Within rVV10, W₅B₂₁ (space group P6₃/m) is found to have a heat of formation of -0.19 eV per atom.

NaGe3P3 (space group Pmc21) was studied in BLYP, where its theoretical Eg^dir equals 1.49 eV.

clinopyroxene calcium magnesium disilicate was studied in PET-MAD, Reuss's bound at 300 K, on a structure that the potential relaxed and DFT didn't, where its K0 equals 99 GPa. In experiments on CaMgSi2O6 (C2/c), the bulk modulus is 114 GPa (diopside, 298 K, isothermal).

calcite-type FeBO3 (space group R-3c) was studied in DFT (r2SCAN), where its lattice parameter along the a axis equals 4.624 angstrom and its cell length c equals 14.487 angstrom. Experimentally, FeBO3 (R-3c) has a = 4.626, c = 14.496 Å (calcite structure).

Within LAK, rock-salt SrSe (space group Fm-3m) is found to have a K0 of 47 GPa. Experimentally, SrSe (Fm-3m) has a bulk modulus of 45 GPa.

Within vdW-DF2, CsCl-type CdTm (space group Pm3̄m) is found to have a shear modulus (isotropic average) of 21.6 GPa, an aggregate Young's modulus of 57.0 GPa, an isotropic Poisson's ratio of 0.321, a C11 of 67.0 GPa, a C12 of 46.1 GPa and a C13 of 46.1 GPa.

Within r2SCAN with independent particles and r2SCAN's gap, where absorption reaches 1 per μm, delafossite CuAlO2 (space group R-3m) (on the r2SCAN structure) (remark: by direct transitions alone, 0.61 eV above the indirect gap) is found to have a theoretical optical band gap of 2.86 eV.

Within PBE+D3, face-centered cubic metallic silver is found to have a K0 of 112 GPa. Measurements on it find a bulk modulus of 100 GPa (fcc).

lead(II) metasilicate (space group P2/c) was studied in r2SCANh, where its theoretical Eg^dir equals 4.21 eV.

Within r2SCAN+rVV10, Pb₃BiP₃O₁₂ (space group Cc) is found to have a cohesive energy per atom of 5.10 eV per atom.

Within BEEF-vdW, GaBr3 (space group P21/c) is found to have a lattice parameter along the a axis of 9.328 angstrom, a lattice parameter b of 5.998 angstrom, a cell length c of 11.656 angstrom and a β angle of 108.13 degrees.

rutile magnesium difluoride was studied in DFT (PBEsol), where its maximum phonon frequency at Γ with the non-analytical term correction equals 605 cm-1.